DFT results

formula & system & functional & remark & result \\
\hline
amorphous InGaZnO4 (cooled at 270 K/ps) & Zn atom (neighbours O at 1.87, 1.87, 2.07 and 2.08 Å; H at 1.85 Å; nearest metal Zn at 2.81 Å; 1.85 Å from the defect) at interstitial H (charge 0; as H on metal; nearest metals Zn at 1.7 Å, Zn at 1.9 Å, In at 2.7 Å, Ga at 2.9 Å and Ga at 3.1 Å) & LAK on r²SCAN geometries & a learned potential made the glass; the structure isn't a minimum in HSE06; this form is never the stable one in HSE06 & s-channel spin population in the atom's projector augmented-wave sphere -0.012 electrons; p contribution to the atom's net spin in its projector augmented-wave (PAW) sphere -0.009 electrons; spin-up minus spin-down d occupation in the atom's PAW sphere 0.106 electrons \\
amorphous In-Ga-Zn oxide (In:Ga:Zn = 2:3:1) & Ga atom (neighbours O at 1.85, 1.88 and 1.91 Å; nearest metal Ga at 3.00 Å; 2.28 Å from the defect) with the most spin in its sphere at an O vacancy holding one H (charge 0; as H on metal; the missing O was bonded to 1 In, 1 Ga and 1 Zn; nearest metals In at 1.9 Å, Zn at 2.1 Å, Ga at 2.3 Å, In at 3.3 Å and In at 3.4 Å) & HSE06 on r²SCAN geometries & a learned potential made the glass; it may ionize in a larger cell; this form is never the stable one in HSE06 & s-channel spin population in the atom's projector augmented-wave sphere 0.177 electrons; p contribution to the atom's net spin in its projector augmented-wave (PAW) sphere 0.135 electrons; spin-up minus spin-down d occupation in the atom's PAW sphere 0.001 electrons \\
In-Ga-Zn oxide (amorphous, 3:2:1 metal atomic ratio) & In atom (neighbours O at 2.11, 2.14, 2.15, 2.16 and 2.18 Å; nearest metal Zn at 3.08 Å; 2.1 Å from the defect) at an O vacancy (charge +1; the missing O was bonded to 2 In and 1 Ga; nearest metals In at 1.8 Å, In at 2.1 Å, Ga at 2.3 Å, In at 3.0 Å and Ga at 3.4 Å) & LAK on r²SCAN geometries & a learned potential made the glass; it may ionize in a larger cell; this form is never the stable one in HSE06 & s-channel spin population in the atom's projector augmented-wave sphere 0.006 electrons; p contribution to the atom's net spin in its projector augmented-wave (PAW) sphere 0.008 electrons; spin-up minus spin-down d occupation in the atom's PAW sphere 0.007 electrons \\
amorphous In-Ga-Zn oxide (In:Ga:Zn = 1:4:1) & O atom (neighbours Ga at 1.81 Å (which has 3 O), Ga at 1.88 Å (4 O), In at 2.19 Å (5 O); 2.78 Å from the defect) at an O vacancy (charge +1; the missing O was bonded to 3 Ga; nearest metals Ga at 1.7 Å, Ga at 2.1 Å, Ga at 2.4 Å, Ga at 3.4 Å and In at 3.6 Å) & DFT-r2SCAN & a learned potential made the glass; this form is never the stable one in HSE06 & s-channel spin population in the atom's projector augmented-wave sphere 0.005 electrons; p contribution to the atom's net spin in its projector augmented-wave (PAW) sphere 0.067 electrons \\